{"formula": "gaseous CoCp(chd)", "case": "name: (1,3-cyclohexadiene)(cyclopentadienyl)cobalt", "xc": "binary-encounter-Bethe (BEB) theory on G0W0 levels//ωB97X-D3(BJ)", "remark": "not checked against measurements", "electron collisional ionisation rate coefficient in a Maxwellian plasma with kT_e = 2 eV [m³/s]": 1.5e-15, "electron collisional ionisation rate coefficient in a Maxwellian plasma with kT_e = 3 eV [m³/s]": 9.3e-15, "electron collisional ionisation rate coefficient in a Maxwellian plasma with kT_e = 5 eV [m³/s]": 5e-14, "electron collisional ionisation rate coefficient in a Maxwellian plasma with kT_e = 10 eV [m³/s]": 2.3e-13}
{"formula": "gaseous Te(iPr)", "case": "name: isopropyltellurium", "xc": "binary-encounter-Bethe (BEB) theory on G0W0 levels//ωB97X-D3(BJ)", "remark": "not checked against measurements; a structure keeps a stray imaginary mode", "electron collisional ionisation rate coefficient in a Maxwellian plasma with kT_e = 2 eV [m³/s]": 1e-15, "electron collisional ionisation rate coefficient in a Maxwellian plasma with kT_e = 3 eV [m³/s]": 6e-15, "electron collisional ionisation rate coefficient in a Maxwellian plasma with kT_e = 5 eV [m³/s]": 3e-14, "electron collisional ionisation rate coefficient in a Maxwellian plasma with kT_e = 10 eV [m³/s]": 1.3e-13}
{"formula": "gaseous AlMe2(iPr-amd)", "case": "name: (N,N'-diisopropylacetamidinato)dimethylaluminium", "xc": "binary-encounter-Bethe (BEB) theory on G0W0 levels//ωB97X-D3(BJ)", "remark": "not checked against measurements", "electron collisional ionisation rate coefficient in a Maxwellian plasma with kT_e = 2 eV [m³/s]": 1e-15, "electron collisional ionisation rate coefficient in a Maxwellian plasma with kT_e = 3 eV [m³/s]": 7.7e-15, "electron collisional ionisation rate coefficient in a Maxwellian plasma with kT_e = 5 eV [m³/s]": 5e-14, "electron collisional ionisation rate coefficient in a Maxwellian plasma with kT_e = 10 eV [m³/s]": 2.6e-13}
{"formula": "gaseous NbF5(NH3)", "case": "name: amminepentafluoroniobium", "xc": "binary-encounter-Bethe (BEB) theory on G0W0 levels//ωB97X-D3(BJ)", "remark": "not checked against measurements", "electron collisional ionisation rate coefficient in a Maxwellian plasma with kT_e = 2 eV [m³/s]": 4.2e-17, "electron collisional ionisation rate coefficient in a Maxwellian plasma with kT_e = 3 eV [m³/s]": 6.8e-16, "electron collisional ionisation rate coefficient in a Maxwellian plasma with kT_e = 5 eV [m³/s]": 7.4e-15, "electron collisional ionisation rate coefficient in a Maxwellian plasma with kT_e = 10 eV [m³/s]": 5.7e-14}
{"formula": "gaseous ZnEt(NHtBu)", "case": "name: (tert-butylamido)(ethyl)zinc", "xc": "binary-encounter-Bethe (BEB) theory on G0W0 levels//ωB97X-D3(BJ)", "remark": "not checked against measurements", "electron collisional ionisation rate coefficient in a Maxwellian plasma with kT_e = 2 eV [m³/s]": 6.8e-16, "electron collisional ionisation rate coefficient in a Maxwellian plasma with kT_e = 3 eV [m³/s]": 5e-15, "electron collisional ionisation rate coefficient in a Maxwellian plasma with kT_e = 5 eV [m³/s]": 3.1e-14, "electron collisional ionisation rate coefficient in a Maxwellian plasma with kT_e = 10 eV [m³/s]": 1.6e-13}
{"formula": "gaseous RhMeCl2", "case": "name: dichloro(methyl)rhodium", "xc": "binary-encounter-Bethe (BEB) theory on G0W0 levels//ωB97X-D3(BJ)", "remark": "not checked against measurements; a ground state's spin is unsure", "electron collisional ionisation rate coefficient in a Maxwellian plasma with kT_e = 2 eV [m³/s]": 3.7e-16, "electron collisional ionisation rate coefficient in a Maxwellian plasma with kT_e = 3 eV [m³/s]": 3.3e-15, "electron collisional ionisation rate coefficient in a Maxwellian plasma with kT_e = 5 eV [m³/s]": 2.2e-14, "electron collisional ionisation rate coefficient in a Maxwellian plasma with kT_e = 10 eV [m³/s]": 1.1e-13}
{"formula": "gaseous FeI3", "case": "name: iron triiodide", "xc": "binary-encounter-Bethe (BEB) theory on G0W0 levels//ωB97X-D3(BJ)", "remark": "not checked against measurements", "electron collisional ionisation rate coefficient in a Maxwellian plasma with kT_e = 2 eV [m³/s]": 9.9e-16, "electron collisional ionisation rate coefficient in a Maxwellian plasma with kT_e = 3 eV [m³/s]": 7.2e-15, "electron collisional ionisation rate coefficient in a Maxwellian plasma with kT_e = 5 eV [m³/s]": 4e-14, "electron collisional ionisation rate coefficient in a Maxwellian plasma with kT_e = 10 eV [m³/s]": 1.7e-13}
{"formula": "gaseous Ti(allyl)Cl3", "case": "name: (allyl)trichlorotitanium", "xc": "binary-encounter-Bethe (BEB) theory on G0W0 levels//ωB97X-D3(BJ)", "remark": "not checked against measurements", "electron collisional ionisation rate coefficient in a Maxwellian plasma with kT_e = 2 eV [m³/s]": 4.9e-16, "electron collisional ionisation rate coefficient in a Maxwellian plasma with kT_e = 3 eV [m³/s]": 4.3e-15, "electron collisional ionisation rate coefficient in a Maxwellian plasma with kT_e = 5 eV [m³/s]": 2.9e-14, "electron collisional ionisation rate coefficient in a Maxwellian plasma with kT_e = 10 eV [m³/s]": 1.5e-13}